Computed values

We ran r²SCAN+rVV10 on initially bare rutile TiO2(110), after adsorbing 2.6 HCl per nm² (1.15 nm² cell) (remark: sensitive to the slab's thickness) and found that its mean Bader charge of added Cl bonded to 1 Ti is -0.57 e and its mean length of the Cl-Ti bonds formed by added Cl with Ti coordination number 1 is 2.279 Å.
We ran r²SCAN+rVV10 on Cu(100) slab, initially bare, with N surface coverage of 7.9 atoms per square nanometre (1.01 nm² supercell) and found that its mean Bader charge of added N bonded to 4 Cu is -1.21 e and its mean length of the N-Cu bonds formed by added N with Cu coordination number 4 is 1.802 Å.
We ran r²SCAN+rVV10 on H-terminated Si0.5Ge0.5(100)-(2×1) (one H per dimer atom) after adsorption of 3.3 O atoms/nm² (1.23 nm² supercell) (remark: a rebuilt layer, which a real surface needn't reach; one random arrangement of the alloy) and found that its mean q_Bader of added O (bound to 2 Si, at least one of them > 0.6 Å above the O) is -1.70 e and its mean oxygen–silicon bond length for added oxygen that is 2-fold coordinated by silicon and sits over 0.6 Å below at least one of those atoms is 1.635 Å.
When hydroxylated bixbyite In2O3(111), with 3.4 bridging OH per nm², after adsorbing 1.1 HF per nm² (1.78 nm² cell) is calculated with r²SCAN+rVV10 (remark: a rebuilt layer, which a real surface needn't reach), the mean Bader charge of added H bonded to 1 O is 0.62 e and the mean length of the H-O bonds formed by added H with O coordination number 1 is 0.981 Å.